Calculated properties

| Compound | Symmetry | Case | Theory | Remark | Result |
|---|---|---|---|---|---|
| two-atom system of uncharged Li and Ta in free space | - | pair energy minus the sum of the isolated-atom energies, lowest state found | scalar-relativistic LDA | not checked against measurements; lacks spin-orbit coupling, which matters here | interaction energy at a separation of 2.2 Å -1.320 eV |
| a-In–Ga–Zn–O with cation ratio In:Ga:Zn = 1:1:2 | - | In atom (bonded to 4 O and 1 H; to 5 O without the defect; 1.90 Å from the defect) at an O vacancy holding two H (charge +2; as one H on metal and a hydroxyl; the missing O was bonded to 2 In and 2 Zn; nearest metals Zn at 1.8 Å, In at 2.1 Å, In at 2.4 Å, Zn at 3.0 Å and Ga at 3.4 Å) | HSE06 on r2SCAN geometries | such values missed their lab check, which had only other elements; a learned potential made the glass | nuclear quadrupole interaction constant C_Q(¹¹⁵In) 173 MHz |
| surface decomposition of SiCl2I* to SiClI* + Cl* on the Si termination of CoSi2(111) | - | - | harmonic transition-state theory on optB88-vdW//rev-vdW-DF2 | the same calculation in rev-vdW-DF2 missed its lab check on barriers | log10 of the forward rate constant in s⁻¹ at 200 °C 9.0; log10 of the forward rate constant in s⁻¹ at 300 °C 9.7; log10 of the forward rate constant in s⁻¹ at 400 °C 10.1; log10 of the reverse rate coefficient in s⁻¹ per surface site at 300 °C, for unit coverages of the reacting species 10.5 |
| a-SiO2 slab with 4.1 surface OH per nm² | - | reaction O-H* + Mo(NtBu)2(NMe2)2 → O-Mo(NtBu)(NHtBu)(NMe2)2* (Mo(NtBu)2(NMe2)2 = bis(tert-butylimido)bis(dimethylamido)molybdenum), surface cell area 1.45 nm² | r2SCAN+rVV10 | this method missed its lab check on barriers; a lower path may exist; one patch of a glass that a learned potential made; the reference surface relaxed to a lower form; the slab has a lower form | apparent activation energy relative to the separated reactants -1.30 eV |
| aqueous cleavage of the Si-Si bond of SiH2(OH)-SiH2BH3⁻ (a cluster model of boron-doped silicon) by OH⁻ | - | 1 M etchant, 3 more waters treated explicitly, associative channel | ωB97M-V/C-PCM//B3LYP-D4 | this method missed its lab check; continuum solvation is poor at so high a charge | free energy of the product complex with respect to the isolated reactants at 25 °C -111.8 kJ mol⁻¹ |
| amorphous In-Ga-Zn oxide (In:Ga:Zn = 2:2:1) | - | O atom (bonded to 2 In and 1 Ga; 3.12 Å from the defect) at interstitial H (charge +1; as a hydroxyl; nearest metals Zn at 2.4 Å, Zn at 2.4 Å, In at 2.7 Å, In at 3.4 Å and Ga at 3.5 Å) | HSE06 on r2SCAN geometries | such values missed their lab check; a learned potential made the glass | ¹⁷O quadrupole coupling constant (C_Q) 4.24 MHz |
| pristine m-HfO2(-111) | - | ordered monolayer of the carboxylic acid C12H24O3 (R-COOH → RCOO* + H*, R = 11-hydroxyundecyl, H* on a surface anion), 4.58 molecules per square nanometre, with 2 in the computational cell | rev-vdW-DF2 | - | count of tail torsion angles in the gauche state 0 per cell; average number of bonds formed with the substrate 1.5 per molecule; mean bonding distance between oxygen in the molecule and hafnium in the surface 2.18 Å |
| the aqueous equilibrium [Zr(O2)(OH)2(H2O)2] ⇌ [Zr(O2)(OH)3(H2O)]⁻ + H⁺ | - | ligand, in any protonation state: peroxide | ωB97M-V/SMD//B3LYP-D4 with no outer waters and a literature proton hydration energy | this method missed its lab check; the method's mean absolute error on like measurements is 4.1 log units | dissociation constant (pKa, 25 °C) 5.8; standard reaction free energy ΔG° at 25 °C 33.4 kJ mol⁻¹ |
| gas-phase dissociative ionization e⁻ + Hf(OMe) → Hf⁺ + OCH3 + 2 e⁻ | - | - | B2GP-PLYP-D3(BJ)//ωB97X-D3(BJ) | not checked against measurements; an atom's spin-orbit lowering may be too small | thermochemical threshold at 0 K 11.80 eV |
| defect-free O site near the all-amorphous interface of HfO2 on InGa3Zn2O8 | - | 6.3 Å into the amorphous InGa3Zn2O8 from interface 1, total charge +1, reaction: O-H → H on another O, sought towards the channel's middle | HSE | one path at one site in one model; not checked against measurements | forward activation energy 0.06 eV; E_a,rev 0.05 eV; ΔE_rxn 0.01 eV |
| C2H4 on the silicon-terminated IrSi(011) surface, Miller index referred to axes b < a < c | - | - | rev-vdW-DF2 | - | shortest C–Si bond length between adsorbate and surface 1.89 Å; shortest C–Ir bond length between adsorbate and surface 2.20 Å; C–H bond length in the adsorbate 1.10 Å; C-C bond length of the adsorbed species 1.53 Å |
| bare W(110) | - | reaction HfCl4 → HfCl3* + Cl* at a full inhibitor layer of isopropanol (bound by iPrOH → C3H7O* + ½ H2; 4.0 per nm²), less one molecule per cell,, 1.48 nm² cell | r2SCAN+rVV10 | not checked against measurements; an unconfirmed saddle | apparent activation energy relative to the separated reactants -2.57 eV; ΔE‡ shift of the TS level by the inhibitor (inhibited − uninhibited, best site on each) 0.45 eV |
| In-Ga-O in the amorphous phase (In:Ga at. ratio 1:1) | - | O atom (bonded to 1 In and 2 Ga; 2.62 Å from the defect) at interstitial H (charge -1; as a hydroxyl; nearest metals Ga at 2.5 Å, Ga at 2.5 Å, Ga at 2.5 Å, In at 2.5 Å and Ga at 3.1 Å) | r²SCAN | such values missed their lab check; a learned potential made the glass; metals trap two of the electrons, and in HSE06 such forms are almost never as stable as charge +1; includes a lasting rearrangement of the glass | ¹⁷O quadrupole coupling constant (C_Q) 3.16 MHz; quadrupole asymmetry parameter η 0.37 |
| rock-salt TaC | Fm-3m | Al on Ta's site | GGA-PBEsol | not checked against measurements | relaxation volume ΔV_rel -2.5 Å3; formation energy sensitivity to equibiaxial tensile strain in the (001) plane, ∂E_form/∂ε 88 meV/%; strain coefficient of the formation energy for uniaxial stress along [100], tension positive 38 meV/% |
| Ga-Zn-O in the amorphous phase (Ga:Zn at. ratio 5:1) | - | O atom (neighbours Ga at 1.84 Å (which has 5 O), Ga at 1.89 Å (3 O), Zn at 1.97 Å (5 O); 3.1 Å from the defect) at an O vacancy holding one H (charge 0; as H on metal; the missing O was bonded to 2 Ga and 1 Zn; nearest metals Ga at 1.9 Å, Ga at 2.0 Å, Zn at 2.3 Å, Ga at 3.2 Å and Ga at 3.3 Å) | LAK on r2SCAN geometries | a learned potential made the glass; it may ionize in a larger cell; this form is never the stable one in HSE06 | s-projected atomic spin population (PAW sphere) 0.007 electrons; on-site p spin magnetisation within the PAW radius 0.050 electrons |
| [SrCl(H2O)7]+ in water | - | square antiprismatic, spin multiplicity 1 | B3LYP-D4/C-PCM with no outer waters | - | d(O–H) of the most positively charged hydrogen 0.970 Å; ZPE correction 431.9 kJ mol⁻¹; CN(Sr) 8 |